Simulation summary

With OFR2, we obtain for a neutral gold vacancy in trigonal InAuNi2Sb in P3m1 (supercell of 45 atoms) a density of states within about 0.4 eV of the Fermi level of 0.463 states/eV per atom.
Calculations on a silicon dopant on an antimony site (site 2 of 2) in tetragonal La4Sb3Bi in I4/mmm (site fraction 1/12) with r²SCAN+SOC yield a density of states within about 0.4 eV of the Fermi level of 0.295 states/eV per atom.
With SG4, we obtain for cubic CuZn3Au12 in Im-3m a density of states within about 0.4 eV of the Fermi level of 0.332 states/eV per atom and an energy of mixing from Au3Cu and Au3Zn in the Pm-3m structure of 0.046 meV/atom.
With r2SCAN, we obtain for a bismuth dopant on a germanium site in cubic Rh7Sc4Ge6 in Im-3m (8.33% Bi substitution) a density of states within about 0.4 eV of the Fermi level of 0.396 states/eV per atom.
Calculations on Ta substituting for Hf in HfPtGa6 in R-3m (12.5% Ta) with PBEsol yield a density of states within about 0.4 eV of the Fermi level of 0.300 states/eV per atom.
Calculations on rhombohedral ZrYP2 in R-3m with LDA yield a density of states within about 0.4 eV of the Fermi level of 0.372 states/eV per atom.
Calculations on a titanium dopant on an aluminum site in cubic AlRu2Nb in Fm-3m (site fraction 1/8) with r2SCAN yield a density of states within about 0.4 eV of the Fermi level of 0.222 states/eV per atom.
Calculations on monoclinic ZrSc2MgO in P2/m with BEEF-vdW yield a density of states within about 0.4 eV of the Fermi level of 0.680 states/eV per atom.
With PBEsol, we obtain for a neutral magnesium vacancy (next to 3 Au, 5 Ca and 4 Mg) in monoclinic GaAu2Mg3Ca2 in Cm (supercell of 48 atoms) a density of states within about 0.4 eV of the Fermi level of 0.495 states/eV per atom.
Calculations on a neutral Fe-on-Ti antisite in Ti2FeAl3 in P63/mmc (36-atom cell) with r2SCAN (remark: doubtful) yield a density of states within about 0.4 eV of the Fermi level of 0.749 states/eV per atom, a spin polarisation near the Fermi level of 3.54 %, a net spin moment of the cell of 10.77 μB and a largest spin moment on one atom of 3.099 μB.
With HSE06, we obtain for La2ScGe2 in P4/mbm a density of states within about 0.4 eV of the Fermi level of 0.542 states/eV per atom.
Calculations on a niobium dopant on a scandium site in cubic IrRuZrSc in F-43m (site fraction 1/8) with PBEsol yield a density of states within about 0.4 eV of the Fermi level of 0.554 states/eV per atom.
Calculations on a cadmium dopant on an indium site in orthorhombic InNi2La in Pmma (site fraction 1/8) with HSE06 yield a density of states within about 0.4 eV of the Fermi level of 0.418 states/eV per atom.
Calculations on a neutral calcium vacancy in tetragonal MgCa4 in I4/m (supercell of 25 atoms) with r2SCAN yield a density of states within about 0.4 eV of the Fermi level of 1.048 states/eV per atom.
Calculations on orthorhombic barium disilicide in Cmmm with r2SCAN yield a density of states within about 0.4 eV of the Fermi level of 0.519 states/eV per atom.
Calculations on an arsenic dopant on a selenium site (site 4 of 4) in monoclinic PdPt5Se12 in C2/m (site fraction 1/24) with r²SCAN+rVV10+SOC yield a density of states within about 0.4 eV of the Fermi level of 0.185 states/eV per atom.